Simulation summary

Compound  System  Theory  Result
isolated neutral Zn–Ru diatomic system  lowest unrestricted SCF solution located  scalar-relativistic r²SCAN  expectation value of the total spin-squared operator S² at r = 2.2 Å 6.05; expectation value of the total spin-squared operator S² at r = 2.4 Å 6.05
isolated neutral Mo–Xe diatomic system  lowest unrestricted SCF solution located  scalar-relativistic r²SCAN  expectation value of the total spin-squared operator S² at r = 2.4 Å 12; expectation value of the total spin-squared operator S² at r = 2.6 Å 12; expectation value of the total spin-squared operator S² at r = 2.8 Å 12; expectation value of the total spin-squared operator S² at r = 3 Å 12; expectation value of the total spin-squared operator S² at r = 3.25 Å 12; expectation value of the total spin-squared operator S² at r = 3.5 Å 12
isolated neutral Mg–Ca diatomic system  lowest unrestricted SCF solution located  scalar-relativistic r²SCAN  expectation value of the total spin-squared operator S² at r = 0.9 Å 1.00; expectation value of the total spin-squared operator S² at r = 1 Å 1.00; expectation value of the total spin-squared operator S² at r = 1.1 Å 2.08; expectation value of the total spin-squared operator S² at r = 1.2 Å 2.02; expectation value of the total spin-squared operator S² at r = 1.3 Å 2.03; expectation value of the total spin-squared operator S² at r = 1.4 Å 2.03
an isolated pair of neutral Cr and Sn atoms  lowest electronic state found, spin-unrestricted  scalar-relativistic r²SCAN  expectation value of the total spin-squared operator S² at r = 1.3 Å 6.20; expectation value of the total spin-squared operator S² at r = 1.4 Å 6.46; expectation value of the total spin-squared operator S² at r = 1.5 Å 6.44; expectation value of the total spin-squared operator S² at r = 1.6 Å 6.48; expectation value of the total spin-squared operator S² at r = 1.8 Å 6.68; expectation value of the total spin-squared operator S² at r = 2 Å 6.99
an isolated pair of neutral Zr and Au atoms  lowest electronic state found, spin-unrestricted  scalar-relativistic r²SCAN  expectation value of the total spin-squared operator S² at r = 1.4 Å 3.76; expectation value of the total spin-squared operator S² at r = 1.5 Å 3.76; expectation value of the total spin-squared operator S² at r = 1.6 Å 3.76; expectation value of the total spin-squared operator S² at r = 1.8 Å 3.76; expectation value of the total spin-squared operator S² at r = 2 Å 3.76; expectation value of the total spin-squared operator S² at r = 2.2 Å 3.76
an isolated pair of neutral Nb atoms  lowest electronic state found, spin-unrestricted  scalar-relativistic r²SCAN  expectation value of the total spin-squared operator S² at r = 0.7 Å 0.00; expectation value of the total spin-squared operator S² at r = 0.8 Å 0.00; expectation value of the total spin-squared operator S² at r = 0.9 Å 0.00; expectation value of the total spin-squared operator S² at r = 1 Å 0.00; expectation value of the total spin-squared operator S² at r = 1.1 Å 0.00; expectation value of the total spin-squared operator S² at r = 1.2 Å 0.00
an isolated pair of neutral C and Tc atoms  lowest electronic state found, spin-unrestricted  scalar-relativistic r²SCAN  expectation value of the total spin-squared operator S² at r = 0.45 Å 0.75; expectation value of the total spin-squared operator S² at r = 0.5 Å 0.75; expectation value of the total spin-squared operator S² at r = 0.6 Å 0.75; expectation value of the total spin-squared operator S² at r = 0.7 Å 0.75; expectation value of the total spin-squared operator S² at r = 0.8 Å 0.75; expectation value of the total spin-squared operator S² at r = 0.9 Å 0.77
an isolated pair of neutral Ne and Ge atoms  lowest electronic state found, spin-unrestricted  scalar-relativistic r²SCAN  expectation value of the total spin-squared operator S² at r = 0.45 Å 2.01; expectation value of the total spin-squared operator S² at r = 0.5 Å 2.01; expectation value of the total spin-squared operator S² at r = 0.6 Å 0.00; expectation value of the total spin-squared operator S² at r = 0.7 Å 2.08; expectation value of the total spin-squared operator S² at r = 0.8 Å 2.01; expectation value of the total spin-squared operator S² at r = 0.9 Å 2.01
isolated neutral H–As diatomic system  lowest unrestricted SCF solution located  scalar-relativistic r²SCAN  expectation value of the total spin-squared operator S² at r = 0.6 Å 2.01; expectation value of the total spin-squared operator S² at r = 0.7 Å 2.01; expectation value of the total spin-squared operator S² at r = 0.8 Å 2.01; expectation value of the total spin-squared operator S² at r = 0.9 Å 2.01; expectation value of the total spin-squared operator S² at r = 1 Å 2.01; expectation value of the total spin-squared operator S² at r = 1.1 Å 2.01
isolated neutral Ti–Hg diatomic system  lowest unrestricted SCF solution located  scalar-relativistic r²SCAN  expectation value of the total spin-squared operator S² at r = 0.7 Å 6.02; expectation value of the total spin-squared operator S² at r = 0.8 Å 6.02; expectation value of the total spin-squared operator S² at r = 0.9 Å 6.02; expectation value of the total spin-squared operator S² at r = 1 Å 6.02; expectation value of the total spin-squared operator S² at r = 1.1 Å 6.02; expectation value of the total spin-squared operator S² at r = 1.2 Å 6.02
isolated neutral Cu–Tc diatomic system  lowest unrestricted SCF solution located  scalar-relativistic r²SCAN  expectation value of the total spin-squared operator S² at r = 2.2 Å 12.04
isolated neutral Kr–Au diatomic system  lowest unrestricted SCF solution located  scalar-relativistic r²SCAN  expectation value of the total spin-squared operator S² at r = 2.4 Å 0.75; expectation value of the total spin-squared operator S² at r = 2.6 Å 0.75; expectation value of the total spin-squared operator S² at r = 2.8 Å 0.75; expectation value of the total spin-squared operator S² at r = 3 Å 0.75